Compound & Space group & System & Theory & Remark & Result \\
\hline
amorphous Zr$_{2}$Al$_{2}$O$_{7}$ network & - & reaction Al-O + NH3 → Al-NH2 + H-O of one molecule with one Al-O bond, one representative site: d(Al–O) = 1.96 Å, attacked Al neighbors 5 O, leaving O neighbors 1 Al + 2 Zr, ∠Al–O–X = 102°, 139° from this bond & r2SCAN on r2SCAN+rVV10 geometries & the same calculation in r2SCAN+rVV10 missed its lab check on reaction energies; a learned potential made the glass; other bonds change too; the search is unsure in glasses with a metal; the attacked bond doesn't fully break & E(product) − E(empty glass) − E(free molecule) 1.91 eV \\
wurtzite ZnO & P6$_3$mc & substitutional B on the Zn site & DD-RSH-CAM + a hydrogenic model with r2SCAN's band mass & the host's gap may be too wide; this method missed its lab check & donor level (+/0) above E$_{v}$ 3.91 eV; donor level (+/0) below E$_{c}$ 0.03 eV \\
the gas-phase dissociative ionization e⁻ + nBuSH → nPr + CH2SH⁺ + 2 e⁻ & - & parent molecule: 1-butanethiol & B2GP-PLYP-D3(BJ)//ωB97X-D3(BJ) & not checked against measurements & minimum energy thermochemically required for the reaction at 0 K 10.93 eV \\
3C-SiC & F-43m & O on C's site, in its lowest form at each charge & HSE & not checked against measurements & relaxation volume for q = +1, E$_{F}$ at the VBM -1.1 Å^3; relaxation volume of the defect with charge +1, electron chemical potential at the CBM -1.5 Å^3; sensitivity of the defect formation energy to biaxial tensile strain in the (001) plane, charge state +1, electron chemical potential at the VBM 21 meV/%; first derivative of the defect formation energy with respect to tensile strain, [110] uniaxial stress, q = +1, Fermi level pinned at the top of the valence band 11 meV/% \\
bare Mo(110) & - & reaction MoCp2H2 → MoH(C5H5)2* + H* (MoCp2H2 = bis(cyclopentadienyl)dihydridomolybdenum) at a full inhibitor layer of (dimethylamino)trimethylsilane (bound by SiMe3(NMe2) → SiC5H14N* + ½ H2; 2.0 per nm²), less one molecule per cell,, 1.54 nm² cell & rev-vdW-DF2//r2SCAN+rVV10 & not checked against measurements; from a constrained structure, not a true saddle; the true top may be higher & ΔE$_{TS}$ (vs. separated reactants) -2.77 eV; inhibitor-induced shift in transition-state energy (inhibited minus uninhibited surface, each at its best site) 0.14 eV \\
tetragonal polymorph of Hf$_{0.5}$Zr$_{0.5}$O$_{2}$ (P42/nmc) with silicon replacing 9.38% of the host cations & - & stress-free, Zr$_{15}$Hf$_{14}$Si$_{3}$O$_{64}$ SQS supercell, one configuration & r2SCAN+rVV10 & the tetragonal cell is distorted, and is tetragonal only on average & ECN of O 2.8; average bond length of O 2.040 angstrom \\
Sc(CH3CH(CH2)CH3)Cp2 adsorbed on Al/Sc-terminated Al3Sc(111) & - & - & rev-vdW-DF2 & this method missed its lab check; a pose with a barely broken bond is lower; some starts fell apart, so it may be short-lived & formation energy (reference species: Sc(s), CH$_{4}$(g), H$_{2}$(g)) 10.69 eV \\
gas-phase dissociative electron attachment e⁻ + SnH3(iPr) → SnH3⁻ + iPr & - & - & r2SCAN-D4//ωB97X-D3(BJ) & not checked against measurements & minimum energy thermochemically required for the reaction at 0 K 0.42 eV \\
one sodium atom on free-standing monolayer 1H-WSe$_{2}$ with oxygen in place of one selenium of the upper face & - & - & rev-vdW-DF2 on r2SCAN+rVV10 geometries & the same calculation in r2SCAN+rVV10 missed its lab check & binding energy at the most stable site, relative to the free atom (positive = bound) 0.96 eV; saddle-point energy for passing through, measured from the free-atom limit 4.72 eV; energy change from an adatom on the pristine sheet to the most stable site -0.44 eV; relative energy of the pass-through transition state (zero: adatom on pristine sheet) 5.24 eV \\
ZnF2(110) & - & reaction Zn* + 2 F* + 2 H2(g) → Zn vacancy + ZnH2(g) + 2 HF(g) at a top Zn atom (originally bonded to 5 F), 1.65 nm² cell & HSE06-D3(BJ)//r2SCAN+rVV10 & r2SCAN+rVV10 missed its lab check on which materials etch & overall energy of reaction per atom etched 4.38 eV \\
polar orthorhombic (Pca21) HfO2 with Fe on 6.25% of the cation sites and compensating vacancies on 1.56% of the O sites & - & stress-free, one quasi-random Hf30Fe2O63 cell, uniform polarization reversal through the tetragonal structure & DFT-LDA & not checked against measurements; the tetragonal structure is distorted & energy barrier to polarisation reversal, ΔE$_{b}$ 54.5 meV per formula unit; relative energy of the reversed state (initial state = 0, dopants not redistributed) 4.7 meV per formula unit; switched charge density along c divided by two (P$_{s}$) 53.2 μC cm⁻² \\
α-cristobalite SiO$_{2}$(101) with single silanols (one OH per surface Si) at 4.9 per nm² & - & reaction O-MoCl4* + H2 → O-MoHCl3* + HCl (co-reactant's ligand exchange; following O-H* + MoCl5 → O-MoCl4* + HCl; the grafted Mo is bonded to one O of the surface), slab model with a 1.63 nm² lateral cell & transition-state theory on RPBE//r2SCAN+rVV10 & r2SCAN+rVV10 missed its lab check on barriers & log10(rate/s⁻¹) per free site from the gas at 1 Torr, 100 °C -13.0; log10(rate/s⁻¹) per free site from the gas at 1 Torr, 200 °C -9.5; log10(rate/s⁻¹) per free site from the gas at 1 Torr, 300 °C -7.3; log10(rate/s⁻¹) per free site from the gas at 1 Torr, 400 °C -5.7 \\
clean Si0.5Ge0.5(001)-2×1 & - & band of the Si-H stretch of SiH bonded to Ge and two Si (one mode per cell) at the reacting site after the step AsH3(g) → AsH2* + H* (at the two atoms of one dimer (bare Si and bare Si)), computational cell 2.5 nm² in area & r2SCAN+rVV10 & not checked against measurements; this method's intensities are noisy on Si and Ge, and weak ones by twofold or more; the product may have lower forms & infrared intensity per cell for polarization perpendicular to the surface 13 km/mol \\
an isolated pair of neutral Kr and Cs atoms & - & lowest electronic state found, classical scattering by the repulsive part of the potential, by centre-of-mass energy & scalar-relativistic Hartree-Fock & not checked against measurements & momentum-transport cross section for collisions at 100 eV 6.28 Å²; momentum-transport cross section for collisions at 300 eV 3.63 Å²; momentum-transport cross section for collisions at 1000 eV 1.89 Å²; momentum-transport cross section for collisions at 3000 eV 0.983 Å² \\
the aqueous cleavage of the Si-Si bond of Si(SiH3)(OH)F-SiH3 (a cluster model of silicon) by HF & - & 3 further explicit waters, etchant at 1 mol/L, associative path & DLPNO-CCSD(T)/CBS//B3LYP-D4 plus ωB97M-V/SMD solvation & this method missed its lab check & Gibbs energy of activation at 25 °C taken as the largest increase from the reactants or any preceding minimum 89.5 kJ/mol; log10 of the Eyring rate constant per bond (s⁻¹) at 25 °C and 1 M etchant -2.9 \\
substitutional Pt on one Si site 5.3 Å below the Si-terminated ZrSi$_{2}$(021) surface & - & axes c < a < b & BEEF-vdW on rescaled rev-vdW-DF2 geometries & the same calculation in rev-vdW-DF2 missed its lab check on pure metals & substitution energy of Pt for Si relative to bulk Pt and bulk Si -0.06 eV \\
amorphous In-Ga-Zn oxide (In:Ga:Zn = 3:2:1) & - & O atom (bonded to 2 In and 1 Ga; 3.30 Å from the defect) at interstitial H (charge +1; as a hydroxyl; nearest metals In at 2.4 Å, In at 2.6 Å, Ga at 2.6 Å, Ga at 2.6 Å and Zn at 2.7 Å) & r²SCAN & such values missed their lab check; a learned potential made the glass & ¹⁷O quadrupolar coupling constant C_Q 4.85 MHz; electric field gradient asymmetry parameter 0.76 \\
rutile tin dioxide & - & Al at the Sn position (Al$_\text{Sn}$), direction-averaged, q = -1, n$_{def}$ = 1e20 cm⁻³, carrier-phonon scattering not included & r2SCAN + T-matrix and Boltzmann transport & this method missed its lab check on dopants that give free carriers; the defect's scattering is probably a little low & κ$_{lat}$ at room temperature with the defect modeled as a pure force-constant perturbation 40.3 W/(m K) \\
a-Al$_{2}$O$_{3}$ with a surface OH coverage of 7.2 per nm² & - & reaction MoF6 → MoF5* + F* at a full inhibitor layer of ethanol (bound by EtOH + OH* → C2H5O* + H2O; 5.4 per nm²), surface cell area 1.11 nm², p = 10 Pa & transition-state theory on rev-vdW-DF2//r2SCAN+rVV10 & not checked against measurements; one patch of a glass that a learned potential made; the product can fall back, so it assumes a further step that takes 1 s; the slab has a lower form; with estimated vibrations & log10 of the net rate per site in s⁻¹ at 250 °C, ignoring competing reactions -16.0; log10 of the net rate per site in s⁻¹ at 400 °C, ignoring competing reactions -15.3; log10 of the net rate per site in s⁻¹ at 550 °C, ignoring competing reactions -14.8 \\
amorphous 2:2:1 indium-gallium-zinc oxide & - & O atom (bonded to 2 In, 1 Ga and 1 Zn; to 1 In, 1 Ga and 1 Zn without the defect; 3.74 Å from the defect) at interstitial H (charge +1; as a hydroxyl; nearest metals In at 2.3 Å, Ga at 2.6 Å, In at 2.6 Å, In at 2.7 Å and Ga at 2.9 Å) & r²SCAN & not checked against measurements; a learned potential made the glass; without the cell's charged background, about 0.2 eV higher per unit of positive charge; with the core hole its sign may differ & O 1s XPS binding energy shift (initial-state approximation) referenced to the mean of all O sites in the defect-free film 0.60 eV; defect-induced initial-state shift in the O 1s binding energy of the same atom 0.65 eV \\
monoclinic zirconia & - & Zr vacancy defect (Vac$_\text{Zr}$), charge -1, spin 1/2, about C1 symmetry, nucleus: O with 2 Zr at 1.92 to 1.97 Å, 2.57 Å from the atom with the most spin & HSE & the state is in doubt & p-orbital spin population in the atom's PAW sphere 0.015 electrons \\
gaseous Cu(hfac)(vtms)⁺ & - & doublet, cation of: (hexafluoroacetylacetonato)(vinyltrimethylsilane)copper & ωB97X-D3(BJ) & - & shortest center-to-ligand Cu-O distance 1.864 angstrom; longest centre–ligand distance r$_{max}$(Cu–O) 1.882 angstrom; shortest center-to-ligand Cu-C distance 2.181 angstrom; longest centre–ligand distance r$_{max}$(Cu–C) 2.325 angstrom; O–Cu–O interatomic angle 95 °; smallest O-Cu-vtms angle 94 degrees \\
a-Ga-Zn-O (cation ratio Ga:Zn = 1:1) & - & Ga atom (neighbours O at 1.81, 1.84, 1.84 and 1.87 Å; nearest metal Ga at 3.00 Å; 4.94 Å from the defect) at an O vacancy (charge +1; the missing O was bonded to 2 Ga and 1 Zn; nearest metals Ga at 1.8 Å, Zn at 2.5 Å, Ga at 2.7 Å, Zn at 3.6 Å and Ga at 3.7 Å) & LAK on r2SCAN geometries & a learned potential made the glass; this form is never the stable one in HSE06 & s-like net spin within the atom's PAW radius 0.003 electrons; p-orbital spin population in the atom's PAW sphere 0.004 electrons; l = 2 spin population in the atom's PAW augmentation sphere 0.001 electrons \\
aqueous etch step in which HF$_{2}$⁻ breaks the Si-O bond of the SiF$_{3}$-OSi(CH$_{3}$)$_{3}$ cluster (a model for a silylated oxide or low-k layer) & - & 3 added explicit waters, c(etchant) = 1 mol/L, along the associative path & LC-ωPBE-D3(BJ)/SMD//B3LYP-D4 & this method missed its lab check & reactant-complex free energy at 25 °C, referenced to the free reactants 34.7 kJ/mol; ΔG(INT1, adduct) at 25 °C relative to separated reactants -6.2 kJ/mol; Gibbs free energy of TS2 (Si–F bond formation and 4 H transfers) relative to the separated reactants at 25 °C 25.1 kJ/mol; Gibbs free energy change from the separated reactants to the second intermediate, an adduct, at 25 °C -22.9 kJ/mol; TS3 free energy vs. free reactants (Si-O bond rupture, 25 °C) 5.8 kJ/mol; ΔG of the product complex vs. separated reactants (25 °C) -18.1 kJ/mol \\
elementary step CH$_{3}$C(CH$_{3}$)NH* → CH$_{3}$C(CH$_{3}$)N* + H* at the Co/Si-terminated (100) surface of CoSi & - & - & harmonic transition-state theory on RPBE//rev-vdW-DF2 & - & base-10 logarithm of the forward reaction rate constant in s⁻¹ at 200 °C 5.0; base-10 logarithm of the forward reaction rate constant in s⁻¹ at 300 °C 6.7; base-10 logarithm of the forward reaction rate constant in s⁻¹ at 400 °C 7.9; base-10 logarithm of the per-site reverse rate constant in s⁻¹ at 300 °C and unit coverages 3.3; log₁₀ of the surface reaction probability per collision from the gas phase at 300 °C -6.9 \\
an isolated pair of neutral Mg and Pt atoms & - & lowest electronic state found, relative to the separate atoms & scalar-relativistic Hartree-Fock & not checked against measurements; lacks spin-orbit coupling, which matters here & interaction energy at a separation of 0.9 Å 175.4 eV; interaction energy at a separation of 1 Å 111.7 eV; interaction energy at a separation of 1.1 Å 71.68 eV; interaction energy at a separation of 1.2 Å 45.97 eV; interaction energy at a separation of 1.3 Å 29.89 eV; interaction energy at a separation of 1.4 Å 19.54 eV \\
wurtzite AlN with 8.33% Gd on the cation sublattice & - & (0001)-oriented film at -1% epitaxial strain, biaxial, one Al$_{44}$Gd$_{4}$N$_{48}$ special quasirandom structure, uniform switching through the hexagonal layered (h-BN-type) phase & r²SCAN & not checked against measurements & energy barrier to polarisation reversal, ΔE$_{b}$ 501.8 meV per formula unit; relative energy of the reversed state (initial state = 0, dopants not redistributed) 0.8 meV per formula unit \\
an isolated pair of neutral Rb and Tc atoms & - & lowest electronic state found, spin-unrestricted & scalar-relativistic r2SCAN & - & number of spin-up minus spin-down electrons with the atoms 0.4 Å apart 2; number of spin-up minus spin-down electrons with the atoms 0.45 Å apart 0.00; number of spin-up minus spin-down electrons with the atoms 0.5 Å apart 0.00; number of spin-up minus spin-down electrons with the atoms 0.6 Å apart 0.00; number of spin-up minus spin-down electrons with the atoms 0.7 Å apart 0.00; number of spin-up minus spin-down electrons with the atoms 0.8 Å apart 0.00 \\
a-HfO$_{2}$ with a surface OH coverage of 6.7 per nm² & - & reaction C3H9OSi* + H2O → C3H10OSi + OH* at a full inhibitor layer of hexamethyldisilazane (bound by SiMe3(NHSiMe3) + H* → SiC3H9* + SiC3H11N; 2.5 per nm²), 1.19 nm² of surface per supercell & rev-vdW-DF2//r2SCAN+rVV10 & r2SCAN+rVV10 missed its lab check on layers' densities and losses; one patch of a glass that a learned potential made & activation barrier from the adsorbed state 0.99 eV; ΔE$_{TS}$ (vs. separated reactants) 0.14 eV; energy of the adsorbed products relative to the separated reactants -0.17 eV; reaction energy from the separated reactants to the separated products 0.45 eV; desorption energy E$_{des}$ of the gas-phase product 0.61 eV \\
SiCl$_{3}$ on δ-Ni$_{2}$Si(100), Ni-terminated, in the b < a < c axis setting & - & - & rev-vdW-DF2 & - & net adsorbate charge (Bader partitioning of the electron density) -0.11 e; work function shift on adsorption at 1 adsorbate per 1.05 nm² 0.38 eV; top harmonic vibrational frequency of the adsorbed species 513 cm^-1 \\
the aqueous conversion of [Ga(CH3N5)(OH)2(H2O)3]⁺ (octahedral, singlet, ligand bound by 1 ring N, protonated at ring N) to [Ga(CH3N5)(OH)2(H2O)2]⁺ (trigonal bipyramidal, singlet, ligand bound by 1 ring N, protonated at ring N) & - & balanced by liquid water; ligand, in any protonation state: 5-aminotetrazolate & ωB97M-V/SMD//B3LYP-D4 with no outer waters & not checked against measurements & change in standard Gibbs free energy at 25 °C -11.2 kJ/mol \\
HfN adsorbed on Hf/N-terminated HfN(100) & - & - & rev-vdW-DF2 & the program warned about an electronic state & net adsorbate charge (Bader partitioning of the electron density) -0.47 e; work function shift on adsorption at 1 adsorbate per 1.03 nm² 0.50 eV; top harmonic vibrational frequency of the adsorbed species 759 cm^-1 \\